compound; functional; remark; result
a-As26In12Te62; r²SCAN+rVV10; "a learned potential made the glass; this method failed its lab check; its conductivities tend to be low"; "diffuson thermal conductivity (Allen-Feldman) at 300 K 0.135 W/(m·K); heat diffusivity at 300 K 0.113 mm²/s"
a-Ge8S83Se9; r²SCAN+rVV10; a learned potential made the glass; "constant-volume specific heat (harmonic approximation, 500 K) 0.601 J g⁻¹ K⁻¹; constant-volume specific heat (harmonic approximation, 600 K) 0.610 J g⁻¹ K⁻¹"